DFT results

Q: What does BEEF-vdW give for the neutral point defect V(In) (site 1 of 2) in Ag15In4Sn (P4/mmm) (40-atom simulation cell)?
A: The density of states within about 0.4 eV of the Fermi level is 0.305 states/eV per atom.

Task: estimate the r2SCAN meta-GGA result for the neutral point defect V(Cu) in La3Cu (Imm2) (36-atom simulation cell) (remark: doubtful: this method may have relaxed the cell to another structure than the given one).
Answer: density of states within about 0.4 eV of the Fermi level 1.203 states/eV per atom

Q: What does OFR2 give for the neutral point defect Ca(Pt) in Ca2Pt2Pd2P3 (I-4m2) (36-atom cell, μi = μi(pure element)) (remark: doubtful: it includes the strain energy of another functional's geometry)?
A: The formation energy is 0.9 eV.

Task: estimate the DFT (PBEsol) result for the (110) facet of MnPd4 (I4/m) (8.6 Å thick) (remark: not the ground state).
Answer: surface energy 2.1 J/m²

Q: What does r2SCAN meta-GGA give for the neutral point defect V(Cu) (site 2 of 2) in Cu6Zn6In (C2/m) (26-atom cell, μi = μi(pure element))?
A: The formation energy is 0.9 eV.

Task: estimate the DFT-LDA result for a (100) film of LaPdGaAl2 (about 9 Å thick ({100} on the underlying tetragonal axes)).
Answer: density of states within about 0.2 eV of the Fermi level 0.681 states/eV per atom

Task: estimate the DFT (PBEsol) result for the neutral point defect Ag(i) in Sr2AgCu3P4 (P-4m2) (30-atom simulation cell) (remark: doubtful: it relaxed to a cell whose proportions differ from the given one's by over 8%).
Answer: density of states within about 0.4 eV of the Fermi level 0.308 states/eV per atom

Task: estimate the DFT (PBEsol) result for Zn4HfSn3O12 (P-1) (remark: doubtful).
Answer: hole mass (harmonic mean over directions) 2.212 m_e

Q: What does SevenNet-l3i5 (machine-learned potential) give for the (100) surface of Hg3Zn2Te5 (C2) (5.0 Å film)?
A: The surface energy is 0.2 J/m².

Task: estimate the rev-vdW-DF2 result for the neutral point defect V(Se) (next to 3 Sc) in ScGeSbSe4 (R3m) (28-atom simulation cell).
Answer: density of states within about 0.4 eV of the Fermi level 0.347 states/eV per atom

Q: What does PET-OMat-S (machine-learned potential) give for the (10-10) facet of Ti6PtGe2 (P-62m) (18.6 Å thick)?
A: The surface energy is 1.9 J/m².

Q: What does r2SCAN meta-GGA give for the point defect Pb(Al) in CoPt2Al (P4/mmm) (1 in every 8 substituted)?
A: The lattice constant a is 3.948 Å, the lattice constant c is 3.640 Å, the mean distance from the doped site to its 12 nearest neighbours is 2.802 Å and the change in volume per atom is 2.566 %.

Q: What does DFT (PBEsol) give for the neutral point defect V(Rb) in RbGaP (C2/m) (36-atom cell, μi = μi(pure element))?
A: The formation energy is 1.0 eV.

Q: What does r²SCAN+SOC give for the (100) surface of Hf3NbCN2 (I4mm) (6.7 Å film)?
A: The work function is 2.9 eV.

Task: estimate the r2SCAN meta-GGA result for ordered BaAgAs0.5Sb0.5 (P-6m2).
Answer: volume 30 Å³ per atom

Q: What does HSE06 hybrid DFT give for the (311) facet of La3Sb (Pm-3m) (8.9 Å thick)?
A: The density of states within about 0.2 eV of the Fermi level is 0.962 states/eV per atom.